Computed values

Task: estimate the r2SCAN + T-matrix and Boltzmann transport result for the B interstitial (Bᵢ) in 4H-silicon carbide (P6₃mc, No. 186) (polytype 4H, defect charge +3, defect conc. 1E20/cm3, excl. free-carrier scattering) (remark: this method missed its lab check on dopants that give free carriers; the defect's scattering is probably a little low).
Answer: mean inverse phonon lifetime at 2 THz from defect-induced force-constant changes alone 0.016 ns⁻¹, mean inverse phonon lifetime at 3 THz from defect-induced force-constant changes alone 0.11 ns⁻¹, mean inverse phonon lifetime at 4 THz from defect-induced force-constant changes alone 0.46 ns⁻¹, mean inverse phonon lifetime at 6 THz from defect-induced force-constant changes alone 4.5 ns⁻¹, mean inverse phonon lifetime at 8 THz from defect-induced force-constant changes alone 44 ns⁻¹ and mean inverse phonon lifetime at 12 THz from defect-induced force-constant changes alone 150 ns⁻¹